DFT results

MoPt2-type VNi<sub>2</sub>, (001) facet, 18.8 Å thick | PBEsol | E<sub>surf</sub>: 3.07 J/m²